Simulation summary

| Formula | Space group | Case | Functional | Remark | Result |
|---|---|---|---|---|---|
| Mg2MnNi3 | P63/mmc | - | PBEsol | - | C13 65.66 GPa; C33 247.8 GPa; C44 53.04 GPa; largest local spin magnetic moment μ_spin 2.942 Bohr magnetons; ν_VRH 0.271; vL (polycrystal) 6.039 km s⁻¹ |
| Na3Tl2Br5 | #12 | - | BEEF-vdW | - | calculated width of the largest electronic gap close to EF 3.599 eV; calculated energy gap between occupied and unoccupied states 3.599 eV |
| Al2GeS | I-42d | - | PBEsol | without LO-TO splitting | maximum zone-center phonon frequency (no LO-TO splitting) 390 cm-1 |
| Ga5As4Sb | #8 | substitutional Pb impurity at the Ga site (site 2 of 5), 1 in 15 | LAK | - | calculated energy gap between occupied and unoccupied states 0.000 eV |
| BaAu2SiSe4 | #23 | substitutional Ga impurity at the Si site, 1 in 4 | LDA | doubtful: it includes the strain energy of another functional's geometry | substitution energy E_sub -0.59 eV |
| Cd3HgS3Se | #38 | substitutional P impurity at the Se site, 1 in 4 | HSE06 | doubtful: a missing or small moment may come from starting with too little spin, or none | calculated energy gap between occupied and unoccupied states 0.000 eV |
| Ta3MoSi2 | Fmm2 | - | PBEsol | - | density of states within about 0.4 eV of the Fermi energy 0.694 states/eV per atom |
| BaThSb2 | R-3m | (11-20) surface, 4.6 Å film | r2SCAN | - | calculated direct gap Eg,dir 1.495 eV |
| Li4CuNBr2 | #71 | - | PBEsol | doubtful | hole eff. mass (directional harmonic avg.) 1.099 m_e |
| Ag3Au3Cu | Imm2 | - | HSE06 | - | formation enthalpy -0.03 eV per atom |
| KMg2Cd2As3 (11-20) | #166 | 6.6 Å film | HSE06 | - | ionization potential 4.84 eV |
| Mg8LaZn4 | #139 | substitutional In impurity at the Zn site (site 1 of 2), 1 in 16 | LDA | doubtful | density of states within about 0.4 eV of the Fermi energy 0.301 states/eV per atom |
| MnFe2F8 (101) | #121 | 8.7 Å film | HSE06 | not the ground state | mean distance to the closest neighbouring atom 1.890 Å; vertical distance between the film's topmost and bottommost nuclei 9.457 Å; minimum nearest-neighbour distance 1.748 Å |
| TiSe2O6 | #146 | substitutional Sc impurity at the Ti site, 1 in 4 | HSE06+D3(BJ) | doubtful: it includes the strain energy of another functional's geometry | substitution energy E_sub 1.04 eV |
| BaAu2InBi | #119 | substitutional Cd impurity at the In site, 1 in 5 | r2SCAN+SOC | - | density of states within about 0.4 eV of the Fermi energy 0.444 states/eV per atom |
| Pt2NiCu9 | P-3m1 | Pd substituting for Pt, 1 in 6 | HSE06 | - | density of states within about 0.4 eV of the Fermi energy 0.286 states/eV per atom |
| Mg4La5Al | #123 | neutral Mg-on-Al antisite defect, 40-atom cell | PBEsol | - | density of states within about 0.4 eV of the Fermi energy 0.958 states/eV per atom |
| SrCa5S6 | C2/m | (010) surface, 12.1 Å film | HSE06 | - | surface formation energy 1.00 J m⁻² |
| LaTl5Te4 (110) | #12 | 8.9 Å film | r2SCAN | - | EA 3.20 eV |
| LaCoN3 (100) | #2 | 16.2 Å film | mTASK | - | calculated direct gap Eg,dir 0.681 eV |
| VMnGa (100) | #107 | 11.8 Å film | PBEsol | doubtful | density of states within about 0.2 eV of the Fermi energy 0.754 states/eV per atom; spin polarization near the Fermi level 13.54 %; largest local spin magnetic moment μ_spin 2.876 Bohr magnetons |
| Ga4S3Te3 | #8 | atomically thin sheet, 1 layer | r2SCAN+D3(BJ)+SOC | doubtful: it includes the strain energy of another functional's geometry | formation enthalpy -0.41 eV per atom |
| Ir2CoZn | - | thin film exposing the (100) face, about 9 Å thick, with Mn for the outermost Co | r2SCAN | - | density of states within about 0.2 eV of the Fermi energy 0.779 states/eV per atom; spin polarization near the Fermi level -3.71 %; largest local spin magnetic moment μ_spin 4.111 Bohr magnetons |
| Ta2NbSb | #131 | substitutional Mo impurity at the Nb site, 1 in 8 | PBEsol | - | density of states within about 0.4 eV of the Fermi energy 0.477 states/eV per atom |